First-principles data

According to r²SCAN+rVV10, a single W adatom on two layers of pseudomorphic Mo on Ta(110) (remark: the added element's arrangement is assumed) has a distance to the nearest Mo atom (at the easiest hop's saddle) of 2.34 Å, a height above the clean surface's outermost atom (at the easiest hop's saddle) of 1.76 Å, a Bader charge (at the easiest hop's saddle) of -0.21 e and a magnitude of its Hirshfeld spin moment (at the easiest hop's saddle) of 0.00 μB.
According to r²SCAN+rVV10, an isolated Mg adatom on Mo(211) (remark: the program warned about an electronic state; the slab's magnetism may be an artefact) has a distance to the nearest Mo atom (at the easiest hop's saddle) of 2.83 Å, a height above the clean surface's outermost atom (at the easiest hop's saddle) of 1.63 Å, a Bader charge (at the easiest hop's saddle) of 1.13 e and a magnitude of its Hirshfeld spin moment (at the easiest hop's saddle) of 0.04 μB.
According to rev-vdW-DF2, an adsorbed Ni monomer on the clean (001) surface of beta-Mo$_{2}$N has a distance to the nearest Mo atom (at its lowest site) of 2.51 Å, a height above the clean surface's outermost atom (at its lowest site) of 1.05 Å, a Bader charge (at its lowest site) of -0.40 e and a magnitude of its Hirshfeld spin moment (at its lowest site) of 0.00 μB.